Calculated properties

compound  symmetry  system  theory  remark  result
SrNi2Si2  I4/mmm  (001) plane strained biaxially by -3.6%  MACE-MPA-0 (machine-learned potential)  -  softest optical mode frequency at q = 0 (negative if unstable) 118.6 cm⁻¹
Cs2KNaOI2  Immm  (001) plane strained biaxially by +2.4%  DFT-PBEsol  doubtful: two programs disagree under PBEsol  softest optical mode frequency at q = 0 (negative if unstable) 24.30 cm⁻¹
MgHg4Se3Te2  R3m  -  DFT-PBEsol  -  softest optical mode frequency at q = 0 (negative if unstable) 15.49 cm⁻¹
In5AlAs6  P-4m2  -  DFT-r2SCAN  -  softest optical mode frequency at q = 0 (negative if unstable) 41.32 cm⁻¹; Tr(κL)/3 at room temperature 16.14 W/(m K); κL perpendicular to c at room temperature 18.10 W/(m K); average lattice thermal conductivity of the isotopically pure crystal at room temperature 16.17 W/(m K)
AlPO2S2  P1  -  SevenNet-0 (machine-learned potential)  -  softest optical mode frequency at q = 0 (negative if unstable) 98.98 cm⁻¹
Li3LaSb2  P-3m1  -  DFT-HSE06  -  softest optical mode frequency at q = 0 (negative if unstable) 87.09 cm⁻¹
TiNi5Sb  P4/mmm  -  PET-OMat-S (machine-learned potential)  -  softest optical mode frequency at q = 0 (negative if unstable) 119.4 cm⁻¹
HfTa2  P6/mmm  -  PET-OMat-S (machine-learned potential)  -  softest optical mode frequency at q = 0 (negative if unstable) -106.5 cm⁻¹
MgPdF6  Fm-3m  -  SevenNet-l3i5 (machine-learned potential)  -  softest optical mode frequency at q = 0 (negative if unstable) -84.19 cm⁻¹
Nb2PtAl3  P3m1  -  DFT-PBEsol  -  softest optical mode frequency at q = 0 (negative if unstable) -54.75 cm⁻¹
AlZrZn2  P4/mmm  -  PET-MAD-S 1.6 (machine-learned potential)  doubtful: it relaxed to a cell whose proportions differ from the given one's by over 8%  softest optical mode frequency at q = 0 (negative if unstable) 138.9 cm⁻¹
Ti3Mo2Si2C7  R3m  under biaxial strain of -2.25% in the (0001) plane, other dimensions fixed  DFT-r2SCAN  -  softest optical mode frequency at q = 0 (negative if unstable) 20.17 cm⁻¹